Calculated properties

* Mg2VO3 in Immm, no. 71: HSE06 hole effective mass mh* harmonically averaged over directions 3.497 m0, largest local magnetic moment (spin contribution) 2.337 μ_B
* BeZn2STeSe in C2, no. 5: r2SCAN hole effective mass mh* harmonically averaged over directions 0.342 m0, ω_max(Γ) of the simulation cell 501.8 cm-1, BeZn2SSe2–BeZn2STe2 mixing energy (Imm2 endmembers as reference) 9.555 meV atom⁻¹
* Sr4S3O in C2/m, no. 12: PBEsol hole effective mass mh* harmonically averaged over directions 0.494 m0, modulus of rigidity (Hill average) 25.83 GPa, isotropic Young's modulus in the Voigt–Reuss–Hill (VRH) scheme 66.97 GPa, polycrystalline Poisson's ratio ν (Hill average) 0.297, vL (polycrystal) 4.722 km/s
* ordered Mg0.75Cd0.25O in Imm2, no. 44: rMS-RPBEl hole effective mass mh* harmonically averaged over directions 2.033 m0
* CsKBi2O5 in P1: LDA (remark: doubtful) hole effective mass mh* harmonically averaged over directions 1.299 m0
* CsClF in I4/mmm, no. 139: PBEsol (remark: doubtful) hole effective mass mh* harmonically averaged over directions 4.346 m0
* Al3NP2 in P6_3mc, no. 186: r2SCAN hole effective mass mh* harmonically averaged over directions 0.452 m0
* K2AuH5 in I4mm, no. 107: MGGAC (remark: doubtful) hole effective mass mh* harmonically averaged over directions 1.981 m0
* Zn3WN4 in I-42m, no. 121: PBEsol (remark: doubtful) hole effective mass mh* harmonically averaged over directions 0.833 m0
* Cd2Zn2S3Se in Amm2, no. 38: PBEsol hole effective mass mh* harmonically averaged over directions 0.287 m0, modulus of rigidity (Hill average) 23.29 GPa, isotropic Young's modulus in the Voigt–Reuss–Hill (VRH) scheme 62.53 GPa, polycrystalline Poisson's ratio ν (Hill average) 0.342, vL (polycrystal) 4.464 km/s
* MgCd5S3Se3 in P3m1, no. 156: PBEsol hole effective mass mh* harmonically averaged over directions 0.284 m0, modulus of rigidity (Hill average) 15.97 GPa, isotropic Young's modulus in the Voigt–Reuss–Hill (VRH) scheme 43.68 GPa, elastic constant C11 77.84 GPa, elastic constant C12 46.81 GPa
* AuGaSe2 in I-42m, no. 121: PBEsol hole effective mass mh* harmonically averaged over directions 0.500 m0, modulus of rigidity (Hill average) 9.30 GPa, isotropic Young's modulus in the Voigt–Reuss–Hill (VRH) scheme 25.26 GPa, elastic constant C11 54.17 GPa, elastic constant C12 47.66 GPa, elastic constant C13 11.03 GPa